Within PBEsol, the InAl₃P₂Sb₂(112̄0) surface [P3m1] (4.2-Å-thick slab) is found to have a CBM depth below vacuum of 3.78 eV. A sheet of Y2GeCl2 was studied in r2SCAN, where its CBM depth below vacuum equals 4.04 eV. Within LDA, the CsTlCu₂Cl₄(010) surface [I222] (4.0-Å-thick slab) is found to have a CBM depth below vacuum of 2.35 eV. A (100) thin film of ordered In₀.₅Ga₀.₅N (~8 Å slab cut parallel to {11-20} of the hexagonal parent structure, with Y occupying the outermost In sites) was studied in vdW-DF3-opt2, where its CBM depth below vacuum equals 3.24 eV.